According to HISS, a Rh-on-Si substitution (Rh_Si) in 4H-carborundum (h configuration on the Si sublattice, M(q = -1) = 2 μ_B, M(q = -2) = 3 μ_B) (remark: such values missed their lab check) has a relaxation energy in charge state -1, from the equilibrium geometry of charge state -2 of 0.35 eV, a Huang–Rhys factor for lattice relaxation after the charge-state change -2 → -1, evaluated in charge state -1 of 4.3, an effective vibrational energy ħΩ of the charge -1 state along the -1/-2 configuration coordinate of 73 meV, a relaxation energy in charge state -2, from the equilibrium geometry of charge state -1 of 0.36 eV, a Huang–Rhys factor for lattice relaxation after the charge-state change -1 → -2, evaluated in charge state -2 of 4.4 and an effective vibrational energy ħΩ of the charge -2 state along the -1/-2 configuration coordinate of 74 meV. According to HSE06, Sc on Si's site in alpha-quartz SiO2 [P3221] (net spin 2 μB at charge +1 and 1 μB at charge 0, in a metastable form at charge +1) (remark: the same atoms are lower as another defect; from an extrapolated curve; such values missed their lab check) has a relaxation energy in charge state +1, from the equilibrium geometry of charge state 0 of 1.05 eV and a Huang–Rhys factor for lattice relaxation after the charge-state change 0 → +1, evaluated in charge state +1 of 20. According to HSE06, a Mn-on-Hf substitution (Mn_Hf) in monoclinic hafnium dioxide [P2₁/c] (spin-polarized, total moment 3 μB at charge state 0 and 4 μB at charge state -1) (remark: such values missed their lab check) has a relaxation energy in charge state 0, from the equilibrium geometry of charge state -1 of 1.21 eV, a Huang–Rhys factor for lattice relaxation after the charge-state change -1 → 0, evaluated in charge state 0 of 28, an effective vibrational energy ħΩ of the charge 0 state along the 0/-1 configuration coordinate of 38 meV, a relaxation energy in charge state -1, from the equilibrium geometry of charge state 0 of 1.37 eV, a Huang–Rhys factor for lattice relaxation after the charge-state change 0 → -1, evaluated in charge state -1 of 33 and an effective vibrational energy ħΩ of the charge -1 state along the 0/-1 configuration coordinate of 36 meV. At the HISS level, a Sc interstitial defect (Scᵢ) in diamond cubic elemental silicon [Fd3̄m] (spin-polarized, total moment 1 μB at charge state +2 and 2 μB at charge state +1) (remark: the spin is unsure; such values missed their lab check) shows a relaxation energy in charge state +2, from the equilibrium geometry of charge state +1 of 0.07 eV, a Huang–Rhys factor for lattice relaxation after the charge-state change +1 → +2, evaluated in charge state +2 of 2.4, an effective vibrational energy ħΩ of the charge +2 state along the +2/+1 configuration coordinate of 28 meV, a relaxation energy in charge state +1, from the equilibrium geometry of charge state +2 of 0.07 eV, a Huang–Rhys factor for lattice relaxation after the charge-state change +2 → +1, evaluated in charge state +1 of 2.4 and an effective vibrational energy ħΩ of the charge +1 state along the +2/+1 configuration coordinate of 28 meV. According to HSE06, a C interstitial defect (Cᵢ) in β-trisilicon tetranitride [P6₃/m] (overall spin moment 1 μB when the defect charge is +1, 2 μB when it is 0, metastable arrangement when it is +1) (remark: such values missed their lab check) has a relaxation energy in charge state 0, from the equilibrium geometry of charge state +1 of 2.72 eV. At the r2SCAN level, an Au interstitial defect (Auᵢ) in alpha-aluminium oxide [R3̄c] (overall spin moment 0 μB when the defect charge is +1, 1 μB when it is 0, metastable arrangement when it is +1) (remark: one charge is never the lowest (negative U); such values missed their lab check) shows a relaxation energy in charge state +1, from the equilibrium geometry of charge state 0 of 1.30 eV, a Huang–Rhys factor for lattice relaxation after the charge-state change 0 → +1, evaluated in charge state +1 of 41, an effective vibrational energy ħΩ of the charge +1 state along the +1/0 configuration coordinate of 24 meV, a relaxation energy in charge state 0, from the equilibrium geometry of charge state +1 of 1.41 eV, a Huang–Rhys factor for lattice relaxation after the charge-state change +1 → 0, evaluated in charge state 0 of 40 and an effective vibrational energy ħΩ of the charge 0 state along the +1/0 configuration coordinate of 28 meV. At the r2SCAN level, the Al-vacancy pair (Al_Zn–V_O) in indium gallium zinc oxide [P2/m] (ordered cations, at the O site with nearest neighbours 3 In + 1 Zn (d_avg = 2.12 Å), spin moment 0 μB in the +3 charge state and 1 μB in the +2 charge state) (remark: one charge is never the lowest (negative U); the pair isn't bound at some charges; from an extrapolated curve; such values missed their lab check) shows a relaxation energy in charge state +2, from the equilibrium geometry of charge state +3 of 0.66 eV and a Huang–Rhys factor for lattice relaxation after the charge-state change +3 → +2, evaluated in charge state +2 of 26. According to DD-r2SCAN, a Ge-on-N substitution (Ge_N) in hexagonal gallium mononitride (spin-polarized, total moment 2 μB at charge state +3 and 3 μB at charge state +2) (remark: one charge is never the lowest (negative U); the same atoms are lower as another defect; the spin is unsure; such values missed their lab check) has a relaxation energy in charge state +3, from the equilibrium geometry of charge state +2 of 0.74 eV and a relaxation energy in charge state +2, from the equilibrium geometry of charge state +3 of 2.53 eV. At the r2SCAN level, a Te-on-O substitution (Te_O) in β-gallia (at the O site with 3 Ga neighbors (average distance 1.91 Å), spin moment 0 μB in the +6 charge state and 1 μB in the +5 charge state, with the +6 charge state in a metastable structure) (remark: it has rearranged away from the named sites; the same atoms are lower as another defect; one charge is never the lowest (negative U); an unsure charge correction; such values missed their lab check) shows a relaxation energy in charge state +6, from the equilibrium geometry of charge state +5 of 1.62 eV, a Huang–Rhys factor for lattice relaxation after the charge-state change +5 → +6, evaluated in charge state +6 of 36, an effective vibrational energy ħΩ of the charge +6 state along the +6/+5 configuration coordinate of 40 meV, a relaxation energy in charge state +5, from the equilibrium geometry of charge state +6 of 1.52 eV, a Huang–Rhys factor for lattice relaxation after the charge-state change +6 → +5, evaluated in charge state +5 of 45 and an effective vibrational energy ħΩ of the charge +5 state along the +6/+5 configuration coordinate of 30 meV. At the HSE06 level, Be at a substitutional site (Be_C) in cubic diamond (carbon) (spin-polarized, total moment 3 μB at charge state +1 and 2 μB at charge state 0) (remark: the spin is unsure; such values missed their lab check) shows a relaxation energy in charge state +1, from the equilibrium geometry of charge state 0 of 0.24 eV, a Huang–Rhys factor for lattice relaxation after the charge-state change 0 → +1, evaluated in charge state +1 of 2.3, an effective vibrational energy ħΩ of the charge +1 state along the +1/0 configuration coordinate of 103 meV, a relaxation energy in charge state 0, from the equilibrium geometry of charge state +1 of 0.28 eV, a Huang–Rhys factor for lattice relaxation after the charge-state change +1 → 0, evaluated in charge state 0 of 2.3 and an effective vibrational energy ħΩ of the charge 0 state along the +1/0 configuration coordinate of 125 meV. At the HSE06 level, the Si vacancy (V_Si) in zircon-type hafnium(IV) silicate (spin-polarized, total moment 2 μB at charge state 0 and 1 μB at charge state -1) (remark: the same atoms are lower as another defect; such values missed their lab check) shows a relaxation energy in charge state 0, from the equilibrium geometry of charge state -1 of 1.31 eV, a Huang–Rhys factor for lattice relaxation after the charge-state change -1 → 0, evaluated in charge state 0 of 38, an effective vibrational energy ħΩ of the charge 0 state along the 0/-1 configuration coordinate of 28 meV, a relaxation energy in charge state -1, from the equilibrium geometry of charge state 0 of 1.60 eV, a Huang–Rhys factor for lattice relaxation after the charge-state change 0 → -1, evaluated in charge state -1 of 41 and an effective vibrational energy ħΩ of the charge -1 state along the 0/-1 configuration coordinate of 35 meV.